According to r2SCAN, BaGa2O4 (No. 36) (evaluated at temperature T = 300 K) has a lattice thermal conductivity within one 100 nm grain (a) of 1.6 W/(m K), a lattice thermal conductivity within one 100 nm grain (b) of 1.6 W/(m K) and a lattice thermal conductivity within one 100 nm grain (c) of 2.0 W/(m K). At the r²SCAN+U+rVV10 level, CaMn3Cl8 (No. 166) shows a vibrational free energy (50 K) of 30 meV/atom, a vibrational free energy (100 K) of 27 meV/atom, a vibrational free energy (200 K) of 7 meV/atom, a vibrational free energy (298 K) of -23 meV/atom, a vibrational free energy (600 K) of -158 meV/atom and a vibrational free energy (1000 K) of -397 meV/atom. At the r2SCAN level, Cu2InAlSe4 (No. 82) shows a rms displacement along one axis at 0 K (Cu) of 0.055 Å, a rms displacement along one axis at 0 K (In) of 0.041 Å, a rms displacement along one axis at 0 K (Al) of 0.052 Å and a rms displacement along one axis at 0 K (Se) of 0.043 Å. According to r2SCAN, Li2AlF5 (Cmcm) (remark: has imaginary modes) has a most imaginary phonon frequency of -35 cm-1, a highest phonon frequency of 763 cm-1 and a highest longitudinal phonon frequency at gamma of 763 cm-1.